According to a collision-limit estimate on PBE0-D3(BJ), the gas-phase reaction Sr(OiPr)2 → Sr(OiPr) + OiPr (remark: not checked against measurements) has a log10(k∞,max/s⁻¹) at 200 °C of -21.8, a log10(k∞,max/s⁻¹) at 300 °C of -14.7 and a log10(k∞,max/s⁻¹) at 400 °C of -9.8. At the a collision-limit estimate on ωB97M(2)//PBE0-D3(BJ) level, the gas-phase reaction CoCl2(thf) → CoCl2 + THF (thf: tetrahydrofuran) (remark: not checked against measurements) shows a log10(k∞,max/s⁻¹) at 200 °C of 7.1, a log10(k∞,max/s⁻¹) at 300 °C of 8.8 and a log10(k∞,max/s⁻¹) at 400 °C of 10.1. According to a collision-limit estimate on ωB97M-V//PBE0-D3(BJ), the gas-phase reaction CHCl3 → CCl3 + H (remark: not checked against measurements) has a log10(k∞,max/s⁻¹) at 200 °C of -26.1, a log10(k∞,max/s⁻¹) at 300 °C of -18.5 and a log10(k∞,max/s⁻¹) at 400 °C of -13.2. According to a collision-limit estimate on ωB97M-V//PBE0-D3(BJ), the gas-phase reaction VO(OiPr)3 → VO(OiPr)2 + OiPr (remark: not checked against measurements; unsure, as CCSD(T) disagrees) has a log10(k∞,max/s⁻¹) at 200 °C of -15.6, a log10(k∞,max/s⁻¹) at 300 °C of -9.0 and a log10(k∞,max/s⁻¹) at 400 °C of -4.4.